DFT results

harmonic transition-state theory on optB88-vdW//rev-vdW-DF2 gives the splitting of surface-bound (CH3)3CNH2 into surface-bound CH3C(CH2)(CH3)NH2 and H on the molybdenum (110) surface already carrying 2.3 cyclopentadienyl ligands per square nanometer (cell cross-section 1.75 nm^2) (remark: the same calculation in rev-vdW-DF2 missed its lab check on clean surfaces' barriers; may be too fast, as any rise to the separated fragments isn't counted) a log10 of the rate constant of the forward reaction in s⁻¹ at 200 °C of 5.2, a log10 of the rate constant of the forward reaction in s⁻¹ at 300 °C of 6.4 and a log10 of the rate constant of the forward reaction in s⁻¹ at 400 °C of 7.3.
harmonic transition-state theory on r2SCAN+rVV10//rev-vdW-DF2 predicts that the reaction H2* + Cl* → HCl* + H* on Si-terminated Mo3Si(110) precovered with 8.9 Cl per nm² (cell cross-section 1.35 nm^2) (remark: the same calculation in rev-vdW-DF2 missed its lab check on clean surfaces' barriers; the layer rearranges into a higher form than its reference, and a lower one may exist; the barrier may be too low, as DFT didn't follow the whole path) has a log10(k_f/s⁻¹) at 200 °C, per site at unit coverages of 0.0, a log10(k_f/s⁻¹) at 300 °C, per site at unit coverages of 1.6, a log10(k_f/s⁻¹) at 400 °C, per site at unit coverages of 2.8 and a log10 of the backward rate constant in site⁻¹ s⁻¹ at 300 °C and unit coverages of -3.4.
rev-vdW-DF2 with spin-orbit coupling gives parallel bilayer of ZnBr2 in the CdI2 structure on ZrS2, stacking AbC–AbC (stacking sequence read from the bottom up, capital letters denote anions, lattice-matched by strain) (remark: not checked against measurements) a VB edge position at Γ relative to E_vac on the upper side of -6.519 eV, a proportion of the valence-band-edge state localised in layer 1 from the bottom of 99 %, a proportion of the valence-band-edge state localised in layer 2 from the bottom of 1 %, an E_C(M) − E_vac,top of -5.360 eV, a share of the CBM partial charge density in layer 1 from the bottom of 99 % and a share of the CBM partial charge density in layer 2 from the bottom of 1 %.
DD-RSH-CAM predicts that the Mg_i defect in dysprosium oxide (Ia-3) (remark: this charge state isn't settled) has a closest magnesium–oxygen distance, charge state -2 of 2.10 Å.